DFT results

Crystal & Symmetry & System & experiment & Theory & Remark & Result \\
\hline
In4MnPd5 & P4/mmm & - & - & DFT (r2SCAN) & not the ground state & density 10.25 g/cm³; mean distance to the nearest neighbour 2.794 Å; lattice constant a 3.245 Å; lattice constant c 16.10 Å; mean distance from the In site to its first shell of neighbours 2.981 Å \\
CsRb3Rh2Sb4 & Amm2 & - & - & DFT (r2SCAN) & - & density 4.991 g/cm³; mean distance to the nearest neighbour 3.044 Å; lattice constant a 6.218 Å; lattice constant b 7.561 Å; lattice constant c 15.32 Å; mean distance from the Rh site to its 4 nearest neighbours 2.638 Å \\
CoNiPt2 & P-6m2 & - & - & DFT (PBEsol) & - & density 16.12 g/cm³; mean distance to the nearest neighbour 2.600 Å; lattice constant a 2.684 Å; lattice constant c 16.78 Å; mean distance from the Pt site to its 12 nearest neighbours 2.646 Å \\
vanadium dioxide & Pnma & - & VO2 (P21/c): density = 4.65 g/cm³ & DFT (PBEsol) & - & density 2.951 g/cm³; mean distance to the nearest neighbour 1.789 Å; lattice constant a 5.873 Å; lattice constant b 3.796 Å; lattice constant c 8.374 Å; mean distance from the V site to its 5 nearest neighbours 1.850 Å \\
PbFCl-type BaFI & - & - & a = 4.654, c = 7.962 Å (PbFCl type, single crystal, X-ray diffraction); BaFI (P4/nmm): density = 5.45 g/cm³ (Eu-doped) & DFT (PBEsol) & - & density 5.651 g/cm³; mean distance to the nearest neighbour 2.957 Å; lattice constant a 4.596 Å; lattice constant c 7.882 Å; mean distance from the I site to its 9 nearest neighbours 3.593 Å \\
CoInMn & I4mm & - & - & DFT (PBEsol) & - & density 8.735 g/cm³; mean distance to the nearest neighbour 2.563 Å; lattice constant a 3.101 Å; lattice constant c 9.040 Å; mean distance from the In site to its 14 nearest neighbours 2.871 Å \\
CsRb2AsO4 & I-42m & - & - & hybrid DFT (HSE06) & - & density 4.096 g/cm³; mean distance to the nearest neighbour 2.170 Å; lattice constant a 6.733 Å; lattice constant c 7.918 Å; mean distance from the Rb site to its 4 nearest neighbours 2.765 Å \\
Ba2Mg2AgAu3Zn2 & C2 & - & - & DFT (r2SCAN) & - & density 8.001 g/cm³; mean distance to the nearest neighbour 2.822 Å; lattice constant a 6.222 Å; lattice constant b 12.38 Å; lattice constant c 6.220 Å; β of the conventional cell 93.35 ° \\
V4InC2As & P-6m2 & - & - & DFT (r2SCAN) & - & density 6.924 g/cm³; mean distance to the nearest neighbour 2.210 Å; lattice constant a 3.056 Å; lattice constant c 12.38 Å; mean distance from the In site to its 12 nearest neighbours 2.985 Å \\
Ag2LiPd4 & Immm & - & - & DFT (r2SCAN) & - & density 10.05 g/cm³; mean distance to the nearest neighbour 2.721 Å; lattice constant a 2.778 Å; lattice constant b 3.965 Å; lattice constant c 19.45 Å; mean distance from the Li site to its 12 nearest neighbours 2.758 Å \\
Cu2O4SnZn & P1 & - & - & hybrid DFT (HSE06) & - & density 6.165 g/cm³; mean distance to the nearest neighbour 1.889 Å; lattice constant a 6.357 Å; lattice constant b 7.533 Å; lattice constant c 7.568 Å \\
MoTa4Zr & Amm2 & - & - & DFT (r2SCAN) & - & density 13.78 g/cm³; mean distance to the nearest neighbour 2.785 Å; lattice constant a 4.746 Å; lattice constant b 3.290 Å; lattice constant c 14.06 Å; mean distance from the Zr site to its 8 nearest neighbours 2.904 Å \\
Al7PAs4Sb2 & R3m & - & - & DFT (r2SCAN) & - & density 3.723 g/cm³; mean distance to the nearest neighbour 2.477 Å; lattice constant a 4.093 Å; lattice constant c 70.37 Å; mean distance from the Al site to its 4 nearest neighbours 2.511 Å \\
ZrPdGe & P63mc & - & - & DFT (r2SCAN) & - & density 8.427 g/cm³; mean distance to the nearest neighbour 2.625 Å; lattice constant a 4.288 Å; lattice constant c 6.690 Å; shortest distance from Pd to another atom 2.564 Å \\
Pd3Rh & C2/m & - & - & DFT (PBEsol) & - & density 12.27 g/cm³; mean distance to the nearest neighbour 2.698 Å; lattice constant a 8.997 Å; lattice constant b 2.732 Å; lattice constant c 4.723 Å; β of the conventional cell 100.2 ° \\
cubic niobium-tin & - & -1% equibiaxial strain in (110) & unstrained Nb3Sn (Cr3Si type, Pm-3n): density = 8.95 g/cm³ & DFT (r2SCAN) & - & density 8.892 g/cm³; mean distance to the nearest neighbour 2.701 Å; shortest distance from Nb to its first shell of neighbours 2.612 Å; longest distance from Nb to its first shell of neighbours 3.318 Å; strain normal to the (110) plane 1.498 % \\
Ba2PdS & P4/mmm & - & - & hybrid DFT (HSE06) & - & density 5.111 g/cm³; mean distance to the nearest neighbour 3.221 Å \\
LuPb & I41/amd & - & - & DFT (PBEsol) & - & density 12.33 g/cm³; mean distance to the nearest neighbour 3.103 Å; lattice constant a 4.389 Å; lattice constant c 10.69 Å; mean distance from the Lu site to its 12 nearest neighbours 3.340 Å \\
AgAu8 & I4/mmm & - & - & DFT (PBEsol) & - & density 18.22 g/cm³; mean distance to the nearest neighbour 2.811 Å; lattice constant a 10.16 Å; lattice constant c 2.974 Å; mean distance from the Au site to its 10 nearest neighbours 2.850 Å \\
IrBiS & P213 & -1.2% uniaxial strain along [001] & unstrained IrBiS (pyrite type, P213): density = 12.41 g/cm³ (298 K, ordered, X-ray density) & hybrid DFT (HSE06) & - & density 12.49 g/cm³; mean distance to the nearest neighbour 2.490 Å; shortest distance from S to its first shell of neighbours 2.431 Å; longest distance from S to its first shell of neighbours 2.607 Å; mean transverse strain 0.244 % \\
Co5Ir2Ni3 & P3m1 & - & - & DFT (PBEsol) & - & density 12.42 g/cm³; mean distance to the nearest neighbour 2.457 Å; lattice constant a 2.567 Å; lattice constant c 20.04 Å; mean distance from the Ni site to its 12 nearest neighbours 2.530 Å \\
C2P2Ti3V & P-6m2 & P-6m2-type order, 20% pairs of dissimilar atoms & - & DFT (r2SCAN) & - & density 4.791 g/cm³; mean distance to the nearest neighbour 2.222 Å; lattice constant a 3.153 Å; lattice constant c 22.58 Å \\
BaIn4O8Pb & Pm & - & - & DFT (r2SCAN) & - & density 5.842 g/cm³; mean distance to the nearest neighbour 2.106 Å; lattice constant a 5.706 Å; lattice constant b 9.094 Å; lattice constant c 5.779 Å; β of the conventional cell 118.0 ° \\
BFH5N & Cmc21 & - & - & HSE06+D3 & - & density 1.250 g/cm³; mean distance to the nearest neighbour 1.145 Å; lattice constant b 5.080 Å; lattice constant c 7.361 Å; mean distance from the F site to its first shell of neighbours 1.439 Å \\
NiAg & Pmma & - & - & DFT (PBEsol) & - & density 10.25 g/cm³; mean distance to the nearest neighbour 2.595 Å; lattice constant a 4.364 Å; lattice constant b 2.685 Å; lattice constant c 4.607 Å; mean distance from the Ni site to its 12 nearest neighbours 2.665 Å \\
Cu3Ta2 & I4/mmm & - & - & DFT (r2SCAN) & - & density 12.94 g/cm³; mean distance to the nearest neighbour 2.644 Å; lattice constant a 2.773 Å; lattice constant c 18.45 Å; mean distance from the Ta site to its 14 nearest neighbours 2.882 Å \\
Mo3Cr2 & P4/mmm & - & - & DFT (r2SCAN) & - & density 9.309 g/cm³; mean distance to the nearest neighbour 2.620 Å; lattice constant a 3.036 Å; lattice constant c 15.17 Å; mean distance from the Mo site to its first shell of neighbours 2.754 Å \\
C10H2I2O2S2 & C2/c & - & - & r²SCAN+D3(BJ) & - & density 2.724 g/cm³; mean distance to the nearest neighbour 1.393 Å; lattice constant a 22.86 Å; lattice constant b 5.710 Å; lattice constant c 18.27 Å; β of the conventional cell 105.1 ° \\
In2B2Al3Sb7 & R3m & - & - & DFT (r2SCAN) & - & density 5.035 g/cm³; mean distance to the nearest neighbour 2.543 Å; lattice constant a 4.270 Å; lattice constant c 74.23 Å; mean distance from the Sb site to its first shell of neighbours 2.617 Å \\
germanium carbide & R3m & - & - & DFT (r2SCAN) & - & density 5.890 g/cm³; mean distance to the nearest neighbour 1.978 Å; lattice constant a 3.229 Å; lattice constant c 63.41 Å; mean distance from the Ge site to its 4 nearest neighbours 1.979 Å \\
AlAuSe2 & I-42d & - & - & DFT (PBEsol) & - & density 6.656 g/cm³; mean distance to the nearest neighbour 2.454 Å; lattice constant a 5.831 Å; lattice constant c 11.21 Å; mean distance from the Au site to its 4 nearest neighbours 2.578 Å \\
Se4W3 & R-3 & - & - & DFT (r2SCAN) & - & density 9.320 g/cm³; mean distance to the nearest neighbour 2.560 Å; lattice constant a 9.723 Å; lattice constant c 11.33 Å; mean distance from the W site to its 9 nearest neighbours 2.653 Å \\